With a learned potential, quasi-harmonic to first order, on a structure that the potential relaxed and DFT didn't, we obtain for Sc6Fe15Ga8 in Fm-3m an orientationally averaged coefficient of linear thermal expansion α at 300 K from a machine-learned interatomic potential of 16.0 ×10⁻⁶ K⁻¹, a linear thermal expansivity α averaged over 300–1000 K with a machine-learned force field of 16.8 ×10⁻⁶ K⁻¹, an average Grüneisen parameter at 300 K from a machine-learning potential of 1.75, a MLIP-predicted isochoric thermal pressure coefficient at 300 K of 4.72 MPa/K, a MLIP-predicted coefficient of thermal expansion α_a at 300 K of 16.0 ×10⁻⁶ K⁻¹ and a MLIP-predicted axial thermal expansion coefficient α_b at 300 K of 16.0 ×10⁻⁶ K⁻¹.
Calculations on WC-type ZrS (10-10) with r²SCAN+rVV10 yield a specific surface energy of 1.9 J/m².
Calculations on orthorhombic PdCa2H4 in Pnma, #62 with DFT-r2SCAN yield a net magnetization of 0.0 μ_B/atom.
With DFT-PBEsol, we obtain for sphalerite-type CdSe (temperature: 300) a phonon thermal conductivity κ_ph in the best heat-conducting direction at 300 K (Boltzmann transport, PBEsol functional) of 8.59 W/m·K, an average κ_L at 300 K without isotope scattering (PBEsol, phonon BTE) of 8.92 W/m·K, a relative contribution of four-phonon processes to the scattering of heat-carrying modes at 300 K, from the Boltzmann transport equation with the PBEsol functional of 43.3 %, a PBEsol BTE phonon MFP at 50% thermal conductivity accumulation at 300 K of 198.6 nm, a κ_L along a at 300 K (PBEsol, phonon BTE) of 8.59 W/m·K and a lattice thermal conductivity along the b axis at 300 K from the Boltzmann transport equation with PBEsol of 8.59 W/m·K. In experiments on CdSe (hexagonal, point group 6mm, P63mc), the thermal conductivity is 6.2 W/(m K) (single crystal, in the basal plane, 293 K).
With DFT-r2SCAN, we obtain for rhombohedral ordered RuGe0.75Si0.25 in R3, #146 a net magnetization of 0.0 μ_B/atom.
With DFT-r2SCAN, we obtain for rhombohedral ordered Co2Sn1.5Ge1.5Te3 in R-3, #148 a cell volume per atom of 22 Å³/atom.
With DFT-HSE06, we obtain for trigonal BSO4F in P3, #143 a computed minimum direct band gap of 9.05 eV.
With DFT-r2SCAN, we obtain for BaSrTe2 in R-3m a shear modulus of 20 GPa and an E of 50 GPa.